Task: estimate the HSE06 result for Sc on Al's site next to a vacancy of N in wurtzite AlN [P63mc] (charge -2, spin 1/2, about C1 symmetry, nucleus: Al with 4 N at 1.86 to 1.90 Å, 5.27 Å from the atom with the most spin) (remark: the isotropic part lacks core polarization).
Answer: ²⁷Al principal hyperfine constant Aii (smallest in magnitude) 26.2 MHz, ²⁷Al principal hyperfine constant Aii (middle in magnitude) 26.4 MHz and aluminum-27 A-tensor principal value with the largest magnitude 31.9 MHz